Pb3Sn2SSe4 in R3m | r²SCAN | lattice constant a: 4.294 Å | lattice constant c: 52.66 Å | density: 7.151 g/cm³ | mean distance to the nearest neighbour: 3.010 Å | shortest distance between two atoms: 2.920 Å
C15 HfZn2 in Fd-3m, neutral Zn vacancy, 24-atom cell | GGA-PBEsol | density of states within about 0.4 eV of the Fermi level: 0.944 states/eV per atom
Pb2SSe in P2/m | GGA-PBEsol | shortest distance between two atoms: 2.952 Å
BeGeCTe in I212121, neutral Be vacancy, under +3% of biaxial strain in the (010) plane (on the ordered crystal's own axes), 32-atom cell, from the pure elements | MACE-MPA-0 (machine-learned potential) | defect formation energy: 1.32 eV
hexagonal ordered W0.25Mo0.75S2 in #187 | PBE+D3(BJ) | energy of formation: -0.99 eV per atom
CdTe, (110) slab, 11.5-Å-thick slab | PBE+D3 | calculated band gap: 1.36 eV [expt.: bulk CdTe (F-43m): band gap = 1.4 eV (298 K, direct)]
tetragonal Hf2CaBaO6 in #121 | PBE0@PBE | calculated band gap: 6.60 eV
orthorhombic VTaFe2O8 in #38 | PET-OMat-S (machine-learned potential) | volume: 13.0 Å³ per atom
trigonal Cd2MgTe3 in #156, (11-20) slab, 7.0-Å-thick slab | LDA (remark: doubtful: it includes the strain energy of another functional's geometry) | surface energy: 0.41 J/m²
α-ThSi2-type LaSi2, (100) slab, 6.4-Å-thick slab | GGA-PBE | work function: 3.57 eV
rhombohedral AlInO3 in #155 | GGA-PBEsol | static permittivity: 13.1
trigonal In2O3 in #152, (0001) slab, 4.9-Å-thick slab | AM05 | calculated smallest direct gap: 1.047 eV [expt.: bulk In2O3 (cubic, Ia-3): band gap = 2.8 eV (direct)]